Computed values

Formula & Symmetry & Theory & Result \\
\hline
YP$_{3}$O$_{9}$ & C222$_{1}$ & r2SCAN + spin-orbit coupling & valence spin splitting 1 meV; conduction spin splitting 0.00 meV \\
AlPt$_{2}$ScSr & I$\bar{4}$m2 & r2SCAN & plasma frequency 3.92 eV; rms Fermi velocity 4.65 ×10⁵ m/s; resistivity times mean free path 16.3 ×10⁻¹⁶ Ω m²; lowest plasma frequency 3.84 eV; highest plasma frequency 3.95 eV; resistivity times mean free path along best axis 15.4 ×10⁻¹⁶ Ω m² \\
NpNaCl$_{6}$ & C2/m & r2SCAN+rVV10 & formation energy -1.93 eV/atom \\
AuCaBa$_{2}$O$_{6}$ & Fm$\bar{3}$m & r2SCAN & field gradient Vzz (Ba) 0.00 ×10²¹ V/m²; field gradient Vzz (Ca) 0.00 ×10²¹ V/m²; field gradient Vzz (Au) 0.00 ×10²¹ V/m²; field gradient Vzz (O) 13.3 ×10²¹ V/m²; field gradient's asymmetry (O) 0.00; quadrupole coupling size (O) 8.24 MHz \\